Within hybrid DFT (HSE06), BeSi3O7 (space group Aem2) is found to have a net magnetic moment of 0.00 μB/atom.
Within r²SCAN+rVV10, K2Ni(CN)2 (space group P42/mnm) is found to have a net magnetic moment of 0.00 μB/atom.
AcAl3Te6 (space group P4/ncc) was studied in r²SCAN+rVV10, where its net magnetic moment equals 0.00 μB/atom.
Ti23N30 (space group C2/m) was studied in DFT (r2SCAN), where its net magnetic moment equals 0.00 μB/atom.
Within r²SCAN+rVV10, RbLi2Te (space group R3m) is found to have a net magnetic moment of 0.00 μB/atom.
Within DFT (r2SCAN), CaRh2P (space group Cmcm) is found to have a net magnetic moment of 0.00 μB/atom.
Sc5N7 (space group P4/mmm) was studied in DFT (r2SCAN), where its net magnetic moment equals 0.00 μB/atom.
Bi2NbO5Cl (space group P-1) was studied in r²SCAN+D4, where its net magnetic moment equals 0.00 μB/atom.